| crystal | symmetry | system | functional | remark | result |
|---|---|---|---|---|---|
| Ni_3/RuO2(110) (clean surface) | - | non-reacted adsorption configuration | RPBE | the same calculation in r2SCAN+rVV10 missed its lab check; rests on an intact structure that is metastable against reacting with the surface; the slab's magnetism may be an artefact | energy of the heaped or upright form less the flat-lying form 0.33 eV |
| splitting of surface-bound SiH4 into adsorbed SiH3 and one hydrogen adatom on the silicon-terminated (112) face of tetragonal WSi2 precovered with 18.5 tungsten atoms per square nanometer | - | lateral cell area: 1.24 nm² | harmonic transition-state theory on RPBE//rev-vdW-DF2 | an adsorbed state may be short-lived; the surface itself rearranges; the layer rearranges into a higher form than its reference, and a lower one may exist; the layer is metastable; only an estimate, as no saddle converged | log10 of the backward rate constant in s⁻¹ (300 °C, per site at unit coverages) 0.2 |
| In2O3 in the amorphous state | - | O atom (bonded to 4 In; 3.44 Å from the defect) at an O vacancy holding two H (charge +2; as one H on metal and a hydroxyl; the missing O was bonded to 4 In; nearest metals In at 2.1 Å, In at 2.1 Å, In at 2.4 Å, In at 2.6 Å and In at 3.5 Å) | HSE06 on r2SCAN geometries | such values missed their lab check; a learned potential made the glass | quadrupole coupling C_Q of ¹⁷O 1.31 MHz |
| monoclinic ZrO2 | P21/c | Cl on O's site next to Y on Zr's site, charge +1, spin 1/2, on the O site with 3 Zr at a mean 2.09 Å, about C1 symmetry, nucleus: Cl with 2 O at 2.37 to 2.70 Å, 3 Zr at 2.47 to 3.03 Å and 1 Y at 2.74 Å, part of the defect, 2.37 Å from the atom with the most spin | r2SCAN on HSE06 geometries | this charge is never the stable one | net spin on the atom (in its Voronoi cell) 0.147 electrons |